| Formula | Space group | Case | Functional | N(E) within ~0.4 eV of E_F [states/eV per atom] |
|---|---|---|---|---|
| Al2Cu4HfCa | P-6m2, hexagonal | neutral Hf-site vacancy (VHf), 32-atom supercell | GAM | 0.451 |